First-principles data

Within r2SCAN+D3(BJ), β-indium monoselenide (No. 194) (+2% uniaxial strain along [0001]) is found to have a strain energy of 1.012 meV atom⁻¹ and a uniaxial tensile stress (negative in compression) of 0.514 GPa.
Ag2ScO4 (No. 88) (-2% biaxial strain in the (001) plane) was studied in PBEsol, where its strain energy equals 8.291 meV atom⁻¹ and its average in-plane stress (σxx + σyy)/2 (tensile > 0) equals -5.682 GPa.
Mg8SeTe7 (No. 42) (+1.5% biaxial strain in the (100) plane, other dimensions held) was studied in PET-OMat-S (machine-learned potential), where its strain energy equals 3.688 meV atom⁻¹ and its average in-plane stress (σxx + σyy)/2 (tensile > 0) equals 1.131 GPa.
Within SevenNet-0 (machine-learned potential), Cu2MgBaP2 (No. 164) (+3% biaxial strain in the (10-10) plane) is found to have a strain energy of 9.779 meV atom⁻¹ and an average in-plane stress (σxx + σyy)/2 (tensile > 0) of 2.675 GPa.
RhSr2CdO5 (No. 71) (-0.75% biaxial strain in the (001) plane) was studied in MACE-MPA-0 (machine-learned potential), where its strain energy equals 0.983 meV atom⁻¹ and its average in-plane stress (σxx + σyy)/2 (tensile > 0) equals -1.445 GPa.
Within SevenNet-l3i5 (machine-learned potential), Rb2ZnSnTe4 (I-42m) (-1% uniaxial strain along [001]) is found to have a strain energy of 0.420 meV atom⁻¹ and a uniaxial tensile stress (negative in compression) of -0.361 GPa.
Within PET-OMAD-S (machine-learned potential), scheelite-type barium tungstate (-3.6% uniaxial strain along [001]) is found to have a strain energy of 3.892 meV atom⁻¹ and a uniaxial tensile stress (negative in compression) of -2.064 GPa.
ScYSe2O6F2 (No. 6) (+1.6% biaxial strain in the (010) plane, other dimensions held) was studied in MACE-MPA-0 (machine-learned potential), where its strain energy equals 3.990 meV atom⁻¹ and its average in-plane stress (σxx + σyy)/2 (tensile > 0) equals 2.357 GPa.
Within MACE-MPA-0 (machine-learned potential), Zn6Au8TiHf (No. 65) (-1.2% uniaxial strain along [100]) is found to have a strain energy of 0.184 meV atom⁻¹ and a uniaxial tensile stress (negative in compression) of -0.282 GPa.
Within MACE-MPA-0 (machine-learned potential), In2TeSe (No. 69) (-0.75% biaxial strain in the (010) plane) is found to have a strain energy of 0.630 meV atom⁻¹ and an average in-plane stress (σxx + σyy)/2 (tensile > 0) of -0.428 GPa.
β-CuCNS (No. 186) (-3% uniaxial strain along [11-20]) was studied in CHGNet 0.3.0+D3(BJ) (machine-learned potential), where its strain energy equals -7.933 meV atom⁻¹ and its uniaxial tensile stress (negative in compression) equals 0.111 GPa.
Within PET-MAD-S 1.6 (machine-learned potential), TaGeNi12Ga2 (No. 139) (-3% biaxial strain in the (001) plane) is found to have a strain energy of 19.24 meV atom⁻¹ and an average in-plane stress (σxx + σyy)/2 (tensile > 0) of -9.782 GPa.